Calculations on Rb3IO4 [Imm2, #44] with r²SCAN shifted to the HSE06 gap yield a refractive index along the a axis at 589 nm of 1.76, a refractive index at 589 nm for light polarized along b of 1.85 and a n_c(589 nm) of 1.69.
With r²SCAN+rVV10 shifted to the HSE06 gap, we obtain for FrAgNpSe3 [Cmcm, #63] a refractive index along the a axis at 589 nm of 3.02, a refractive index at 589 nm for light polarized along b of 2.52 and a n_c(589 nm) of 3.78.
Calculations on C4H10N14O3 [P-1, #2] with r²SCAN+rVV10 shifted to the HSE06 gap yield a n (λ = 589 nm, E at 21° to a) of 1.59, a refractive index at 589 nm in a direction 28° from the b axis of 1.92 and an index of refraction at 589 nm for light polarized 36° from the c-axis of 1.98.
Calculations on PdZrTe2 [P3m1] with r²SCAN+rVV10 shifted to the HSE06 gap yield a real part of the refractive index at 589 nm with the electric field perpendicular to c of 4.50 and a n_c(589 nm) of 3.55.
With r²SCAN shifted to the HSE06 gap, we obtain for Mg2TaPt3Sb3 [Cc] a n (λ = 589 nm, E at 11° to a) of 4.31, a refractive index at 589 nm for light polarized along b of 4.45 and an index of refraction at 589 nm for light polarized 31° from the c-axis of 4.57.
Calculations on MgP6N12H4 [Cmce, #64] with r²SCAN shifted to the HSE06 gap yield a refractive index along the a axis at 589 nm of 1.96, a refractive index at 589 nm for light polarized along b of 1.97 and a n_c(589 nm) of 1.93.
Calculations on PrSiBO5 [P31, #144] with r²SCAN shifted to the HSE06 gap yield a real part of the refractive index at 589 nm with the electric field perpendicular to c of 1.76 and a n_c(589 nm) of 1.79.
Calculations on Cs4V2O3S4 [Pnma] with r²SCAN+rVV10 shifted to the HSE06 gap yield a refractive index along the a axis at 589 nm of 2.18, a refractive index at 589 nm for light polarized along b of 2.01 and a n_c(589 nm) of 2.37.
Calculations on C30H30HgN4 [P-1, #2] with r²SCAN+rVV10 shifted to the HSE06 gap yield an index of refraction at 589 nm for light polarized 41° from the c-axis of 1.67, a n (λ = 589 nm, E at 26° to a) of 1.94 and an index of refraction at 589 nm for light polarized 50° from the c-axis of 2.69.
Calculations on AlTaO4 [Cmmm, #65] with r²SCAN shifted to the HSE06 gap yield a refractive index along the a axis at 589 nm of 2.13, a refractive index at 589 nm for light polarized along b of 1.97 and a n_c(589 nm) of 2.14.
Calculations on Zr2NiPdSn2 [Pm, #6] with r²SCAN shifted to the HSE06 gap yield a refractive index n for 589 nm light polarised normal to (001) of 4.52, a refractive index along the a axis at 589 nm of 4.69 and a refractive index at 589 nm for light polarized along b of 4.74.
With r²SCAN+rVV10 shifted to the HSE06 gap, we obtain for Y3SeBr7 [P3m1] a real part of the refractive index at 589 nm with the electric field perpendicular to c of 2.04 and a n_c(589 nm) of 1.97.